ideal, defect-free bcc Mo, stretched perpendicular to the (431) plane at 0 K, zero lateral and shear strain, smallest unit cell, which cannot slip, positive values tensile by RPBE => normal stress at 18% elongation 36.3 GPa, normal stress at 21% elongation 38.1 GPa, normal stress at 24% elongation 39.2 GPa, normal stress at 27% elongation 39.8 GPa, normal stress at 30% elongation 40.0 GPa, normal stress at 30.75% elongation 40.0 GPa
solid Ho(C12H19N2)3 (C12H19N2 has SMILES CC(C)N=C(C#CC1CC1)[N-]C(C)C), molecular crystal, space group P-1, 2 formula units per primitive cell, an ordered model of a disordered crystal by rev-vdW-DF2 (remark: this method missed its lab check on differences between like compounds; this functional's sublimation energies depend on the pseudopotentials) => magnitude of the static lattice energy (vibrations neglected) 203.7 kJ mol⁻¹, subl. enthalpy (298 K, ΔE_static − 2RT approximation) 198.7 kJ mol⁻¹, rigid-molecule static sublimation energy (in-crystal molecular geometry) 223.0 kJ mol⁻¹, monomer relaxation energy E(optimized) − E(crystal geometry) -19.3 kJ mol⁻¹
out-diffusion of phosphorus at the (110) face of niobium, 1.6 phosphorus atoms per square nanometre, from its most stable site 2.15 to 4.3 Å down to its most stable site on the surface by rev-vdW-DF2 (remark: not checked against measurements) => overall barrier height excluding zero-point energy 1.48 eV, ZPE(TS) − ZPE(IS) -0.02 eV, pre-exponential factor at 300 °C 7.1e+12 s⁻¹
intact O site in the near-interface region of HfO2 on Si(001), 0.0 Å into the Si from interface 1, the upper (001) face of Si against HfO2, total charge +1, reaction: H in a bond of the channel → H on the interface's O by HISS + transition-state theory with a kT/h prefactor (remark: one path at one site in one model; an end point may not be fully relaxed; the products have a lower arrangement; not checked against measurements) => decadic logarithm of the ZPVE-corrected rate constant of the reverse reaction in s⁻¹ at 125 °C 3.6, decadic logarithm of the ZPVE-corrected rate constant of the reverse reaction in s⁻¹ at 400 °C 7.7